DFT results

We ran GFN1-xTB (tight binding) on Ga3BP4 (space group Amm2) (remark: without LO-TO splitting) and found that its maximum zone-center phonon frequency (no LO-TO splitting) is 493 1/cm.
When GdBi2O4Cl (space group P4/mmm) (-3% biaxial strain in the (001) plane) is calculated with r2SCAN (remark: without LO-TO splitting), the maximum zone-center phonon frequency (no LO-TO splitting) is 569 1/cm.
When Pb₃O₂Br₂ (space group C2/m, No. 12) is calculated with MACE-MPA-0 (machine-learned potential) (remark: without LO-TO splitting), the maximum zone-center phonon frequency (no LO-TO splitting) is 359 1/cm.
We ran MACE-MPA-0 (machine-learned potential) on W₄GeC₂As (space group P6̄m2, No. 187) (remark: without LO-TO splitting) and found that its maximum zone-center phonon frequency (no LO-TO splitting) is 367 1/cm.
We ran CHGNet 0.3.0 (machine-learned potential) on Fe₂AsO (space group Imma, No. 74) (remark: without LO-TO splitting) and found that its maximum zone-center phonon frequency (no LO-TO splitting) is 678 1/cm.
We ran Stillinger-Weber (force field) on Cd3Hg5Se4Te4 (space group R3m) (remark: without LO-TO splitting) and found that its maximum zone-center phonon frequency (no LO-TO splitting) is 240 1/cm.
We ran PBEsol on AuAl₃In₂Se₈ (space group P4̄, No. 81) (remark: without LO-TO splitting) and found that its maximum zone-center phonon frequency (no LO-TO splitting) is 383 1/cm.
We ran PBEsol on CaGeBr₆ (space group Fm3̄m, No. 225) (remark: without LO-TO splitting) and found that its maximum zone-center phonon frequency (no LO-TO splitting) is 207 1/cm.
When NiTi₂Ge₂ (space group C2/m, No. 12) is calculated with SevenNet-l3i5 (machine-learned potential) (remark: without LO-TO splitting), the maximum zone-center phonon frequency (no LO-TO splitting) is 298 1/cm.
We ran SevenNet-l3i5+D3(BJ) (machine-learned potential) on InSeO3F (space group P-1) (remark: without LO-TO splitting) and found that its maximum zone-center phonon frequency (no LO-TO splitting) is 825 1/cm.
When CoTi₂O₄ (space group Fd3̄m, No. 227) is calculated with MACE-MPA-0 (machine-learned potential) (remark: without LO-TO splitting), the maximum zone-center phonon frequency (no LO-TO splitting) is 489 1/cm.
When ordered Hg₀.₅Mg₀.₅Se (space group R3m, No. 160) (constrained to the HgMgS₂ lattice) is calculated with r2SCAN (remark: without LO-TO splitting), the maximum zone-center phonon frequency (no LO-TO splitting) is 347 1/cm.
We ran PET-MAD-S 1.6+D3(BJ) (machine-learned potential) on C28H16N2 (space group C2/c) (at 4.5 GPa) (remark: without LO-TO splitting) and found that its maximum zone-center phonon frequency (no LO-TO splitting) is 3251 1/cm.
When Ti₂W₂AgCu₅ (space group P4mm, No. 99) is calculated with PET-OMat-S (machine-learned potential) (remark: without LO-TO splitting), the maximum zone-center phonon frequency (no LO-TO splitting) is 275 1/cm.
We ran MACE-MPA-0 (machine-learned potential) on AgCu₃Al₃ (space group R3m, No. 160) (remark: without LO-TO splitting) and found that its maximum zone-center phonon frequency (no LO-TO splitting) is 285 1/cm.
We ran SevenNet-0 (machine-learned potential) on Cu3GeO4 (space group I-42m) (remark: without LO-TO splitting) and found that its maximum zone-center phonon frequency (no LO-TO splitting) is 625 1/cm.
When Ta₁₂CoRh₃ (space group Fm3̄, No. 202) is calculated with PET-OMat-S (machine-learned potential) (remark: without LO-TO splitting), the maximum zone-center phonon frequency (no LO-TO splitting) is 249 1/cm.
When SrBaAs (space group I4/mmm, No. 139) is calculated with PET-OMat-S (machine-learned potential) (remark: without LO-TO splitting), the maximum zone-center phonon frequency (no LO-TO splitting) is 151 1/cm.
We ran PBEsol on ZnCu₂O₃ (space group Cmmm, No. 65) (remark: without LO-TO splitting) and found that its maximum zone-center phonon frequency (no LO-TO splitting) is 698 1/cm.
When Cu₂Zn₃Ga₃ (space group R32, No. 155) is calculated with PET-OMAD-S (machine-learned potential) (remark: without LO-TO splitting), the maximum zone-center phonon frequency (no LO-TO splitting) is 294 1/cm.
We ran SevenNet-l3i5 (machine-learned potential) on YInHf2O7 (space group Imma) (remark: without LO-TO splitting) and found that its maximum zone-center phonon frequency (no LO-TO splitting) is 784 1/cm.
When Nb6Pt7 (space group R-3m) is calculated with PET-OMat-S (machine-learned potential) (remark: without LO-TO splitting), the maximum zone-center phonon frequency (no LO-TO splitting) is 258 1/cm.
We ran PET-OMAD-S (machine-learned potential) on HfZr₃Ti₃Tl (space group P3m1, No. 156) (remark: without LO-TO splitting) and found that its maximum zone-center phonon frequency (no LO-TO splitting) is 216 1/cm.
We ran PBEsol on RbRhS₂ (space group R3̄m, No. 166) (remark: without LO-TO splitting) and found that its maximum zone-center phonon frequency (no LO-TO splitting) is 323 1/cm.